Simulation summary

Task: estimate the DFT-r2SCAN result for LiCa2InO4 (space group P2/m).
Answer: theoretical electronic band gap 3.36 eV

Q: What does DFT-r2SCAN give for NaNb2O4(PO4) (space group P212121)?
A: The hull distance is 0.0 meV/atom, the cohesive energy is 6.07 eV per atom and the mass density is 3.76 g/cc.

Task: estimate the DFT-r2SCAN result for MnRh₃Ge₂ (space group P6₃/mmc).
Answer: lightness (L*) 77, CIELAB a* (+ red, − green) 3, b* coordinate in CIELAB colour space 5 and chroma in the CIE L*a*b* colour space 6

Q: What does r2SCAN+U give for BaMnTeO₆ (space group P312)?
A: The shear elastic modulus is 46.6 GPa, the tensile modulus is 122 GPa, the lateral contraction ratio ν is 0.30, the mass density is 5.23 g/cc, the bulk modulus of elasticity is 98.3 GPa and the elastic anisotropy (universal index) is 1.1.

Q: What does DFT-r2SCAN give for SrAgGa₂Sn (space group Imm2)?
A: The mean interband ε″ (800–2500 nm) is 27.

Q: What does r2SCAN+rVV10 give for Na3Ba2USe6 (space group C2/m)?
A: The theoretical electronic band gap is 1.41 eV.

Q: What does DFT-HSE06 give for Fe3B7O13Cl (space group R3c)?
A: The theoretical smallest direct band-gap energy Eg,dir is 4.13 eV.

Task: estimate the r2SCAN shifted to the HSE06 gap result for TiFe₃Si₂ (space group P-3m1).
Answer: zero-frequency electronic refractive index 4.60, electronic part of the relative permittivity (εel) 21.1, n(589 nm) 5.46, birefringence Δn at long wavelengths 0.031, optical anisotropy Δn (589 nm) 0.542 and optical absorption edge at 1 μm⁻¹ (direct transitions only) 1.28 eV

Task: estimate the DFT-r2SCAN result for CoPd₄Pt₅ (space group P4/mmm) (remark: metallic, and in good metals electrons carry most of the heat).
Answer: K/G 3.19, longitudinal sound velocity 4.40 km/s, S-wave velocity VS 2.07 km/s, average acoustic velocity 2.33 km/s, θD 283 K and minimum lattice thermal conductivity 0.79 W/(m·K)

Task: estimate the DFT-r2SCAN result for Y₂SiB₃ (space group Fmmm).
Answer: yttrium 4d density of states at the Fermi energy per eV per yttrium atom 0.51, silicon 3p density of states at the Fermi energy per eV per silicon atom 0.082 and boron 2p density of states at the Fermi energy per eV per boron atom 0.097

Q: What does DFT-HSE06 give for Rb2HgTeS (space group P21/m)?
A: The theoretical smallest direct band-gap energy Eg,dir is 1.74 eV, the theoretical energy gap including spin-orbit interaction is 1.71 eV and the theoretical direct band gap with SOC is 1.71 eV.

Q: What does DFT-r2SCAN give for Hf₄GaPN₂ (space group P-6m2)?
A: The nearest-neighbour bond length d(Hf–N) is 2.25 Å, the nearest-neighbour bond length d(Hf–P) is 2.59 Å and the nearest-neighbour bond length d(Hf–Ga) is 2.88 Å.

Q: What does DFT-r2SCAN give for Bi₂ScInO₆ (space group R3)?
A: The In NQCC (absolute value) is 103 MHz and the highest In NQR frequency is 17.2 MHz.

Task: estimate the DFT-r2SCAN result for Ba(SCN)Cl (space group P21/m).
Answer: n(Ba 5p) per atom summed over filled states 6.0, occupied Ba 5p band center relative to the valence band maximum -11.34 eV, n(C 2p) per atom summed over filled states 2.1, occupied C 2p band center relative to the valence band maximum -3.91 eV, n(N 2p) per atom summed over filled states 3.8 and occupied N 2p band center relative to the valence band maximum -3.17 eV

Q: What does DFT-r2SCAN give for Sc6WTe2 (space group P-62m)?
A: The K0 is 68 GPa.

Q: What does DFT-HSE06 give for sodium tetrathioarsenate (Na₃AsS₄) (space group P-42₁c)?
A: The theoretical electronic band gap is 2.70 eV.

Q: What does r2SCAN+U give for K₂Sr₂PuO₆ (space group C2/m)?
A: The Sr NQCC (absolute value) is 65.0 MHz and the highest Sr NQR frequency is 10.8 MHz.

Task: estimate the DFT-r2SCAN result for Nb₃AsTe₃ (space group P6₃/m).
Answer: D(EF) 0.35 per eV per atom

Q: What does r2SCAN shifted to the HSE06 gap give for Na₆Mo₁₀O₃₃ (space group P-1)?
A: The 589 nm refractive index along an indicatrix axis inclined at 32° to b is 2.09, the real part of the refractive index at 589 nm with the electric field 44° off the a axis is 2.11 and the n at 589 nm along the indicatrix axis 31° from the crystallographic c axis is 2.18.

Task: estimate the r2SCAN+U+rVV10 result for Ca₂MnBr₆ (space group P-31m).
Answer: net magnetic moment μ 0.00 μB/atom

Task: estimate the DFT-r2SCAN result for La₂Pt₃ZnAl₄ (space group P-4m2).
Answer: plasma frequency 4.09 eV, root-mean-square Fermi velocity 4.16 ×10⁵ m/s, ρ0λ product 13.6 ×10⁻¹⁶ Ω m², min. plasma freq. 2.48 eV, maximum plasma frequency 4.69 eV and resistivity scaling figure of merit ρλ for the best axis 10.5 ×10⁻¹⁶ Ω m²

Task: estimate the DFT-r2SCAN result for MgInF₃ (space group Pm-3m).
Answer: formation energy -2.96 eV per atom

Task: estimate the DFT-r2SCAN result for LaPd2Cu3 (space group Cmmm) (remark: metallic, and in good metals electrons carry most of the heat).
Answer: K/G 2.47, longitudinal sound velocity 4.64 km/s, S-wave velocity VS 2.38 km/s, average acoustic velocity 2.66 km/s, θD 311 K and minimum lattice thermal conductivity 0.81 W/(m·K)

Q: What does DFT-r2SCAN give for MnAl₅ (space group I4/mcm)?
A: The nearest-neighbour bond length d(Mn–Al) is 2.46 Å.